LaBa₃H₉ (P3m1)
functional: r2SCAN
bulk modulus: 34 GPa